Calculated properties

HSE03 predicts that Na on a lattice site (Na_Ir) in fcc iridium (1 in 27) has a DOS near EF (about ±0.4 eV) of 0.755 states/eV per atom.
PET-OMat-S+D3(BJ) (machine-learned potential) predicts that YHI2 [R3m] has a shear modulus (VRH average) of 17.50 GPa, a Hill-averaged Young's modulus of 43.82 GPa and a VRH Poisson's ratio of 0.252.
DFT-PBEsol predicts that the (100) surface of CoPt3Ni2 [C2/m] (6.5 Å film) has an E_vac − EF of 5.3 eV.
DFT (r2SCAN) predicts that La2Mn5B4 [Fmmm] has an average volume per atom of 14 Å^3/atom.
hybrid DFT (HSE06) predicts that Cs2BaI4 [C2/m] has a theoretical minimum direct energy gap of 4.583 eV.
SG4 predicts that Zn substituting for Mg (site 3 of 3) in Mg5Y3 [Cmmm] (1 in 20) has a DOS near EF (about ±0.4 eV) of 0.822 states/eV per atom.
PET-OMat-S (machine-learned potential) gives Fe4Pd4Ni [I4/mmm] a C44 of 74.86 GPa, a VRH Poisson's ratio of 0.355, a polycrystalline longitudinal sound velocity of 4.810 km/s, an isotropic aggregate VS of 2.281 km/s and an elastic-constant Debye temperature TD of 320.8 K.
Hartree-Fock predicts that a neutral missing As atom (v_As) (site 1 of 3) in Ga4BAs3Sb2 [R3m] (40-atom cell) (remark: doubtful) has a theoretical highest occupied to lowest unoccupied eigenvalue gap of 0.000 eV.
hybrid DFT (HSE06) gives a (001)-oriented film of Y2Sb (about 8 Å thick, with Sc for the outermost Y) a DOS near EF (about ±0.2 eV) of 0.805 states/eV per atom.
EAM (force field) gives Co4Pd2Ni [R3m] a shear modulus (VRH average) of 60.19 GPa, a Hill-averaged Young's modulus of 161.8 GPa, a C11 of 270.7 GPa, a C12 of 131.2 GPa, a C13 of 115.9 GPa and a C33 of 291.6 GPa.
BEEF-vdW predicts that the (1 1 0) face of LaNb2O6 [C2/m] (14.7 Å film) has an EA of 3.4 eV.
DFT (r2SCAN) gives the (1 1 0) face of Mg2AuAg [Fm-3m] (18.5 Å film) a theoretical band gap Eg of 0.0 eV.
r²SCAN+rVV10 gives InCr3VTe8 [R3m] a DOS near EF (about ±0.4 eV) of 0.314 states/eV per atom, a degree of spin polarisation around EF of 74.56 % and a largest atomic spin magnetic moment of 3.255 μB.
r²SCAN+rVV10 predicts that Hf substituting for Zr (13-fold site) in Fe2Zr3Si4 [C2/m] (1 in 9) has an energy of substitution of 0.1 eV.
DFT-PBEsol predicts that a neutral missing Ga atom (v_Ga) in Pd4CuGaAs [P4/mmm] (28-atom cell) has a DOS near EF (about ±0.4 eV) of 0.270 states/eV per atom.
hybrid DFT (HSE06) gives Bi4YIn3O12 [P1] (remark: doubtful: it includes the strain energy of another functional's geometry) a mixing enthalpy with respect to Pna21 BiInO3 and Pna21 BiYO3 of 3.451 meV atom⁻¹.
vdW-DF3-opt1 predicts that a sheet of In2Ga4Te3S3 [Cm] (2 layers) (remark: doubtful) has an ionization potential (IP) of 5.7 eV.
MACE-MPA-0 (machine-learned potential) gives a neutral missing S atom (v_S) (site 2 of 2) in CsNa2CuS2 [I4mm] (30-atom cell, from the pure elements) an E_form of 3.6 eV.
DFT (r2SCAN) predicts that Cs2WOBr3Cl2 [Fmm2] has a formation energy per atom of -1.7 eV/atom.
optPBE-vdW gives a neutral missing Si atom (v_Si) (site 7 of 8) in TiPt4Pd3Si8 [Pm] (32-atom cell, from the pure elements) (remark: doubtful: it includes the strain energy of another functional's geometry) an E_form of 0.8 eV.
OFR2 gives CrGa2S4 [P-3m1] a net spin moment of 0.5 μ_B/atom.
PBEsol+D3(BJ) predicts that a (100)-oriented film of AgBS2 (about 13 Å thick (on the ordered crystal's own axes), with Te for the outermost S) has an EA of 4.1 eV.
DFT (r2SCAN) gives the (10-10) face of HfRuGa [P-62m] (6.1 Å film) a surface energy γ of 2.6 J/m^2.
DFT (r2SCAN) predicts that a neutral In-on-Al antisite defect (In_Al) in ordered In0.75Al0.25Sb [Pm] (32-atom cell) has an average nearest-neighbor outward relaxation at the defect site of 0.128 Å and a largest atomic shift in the host crystal of 0.130 Å.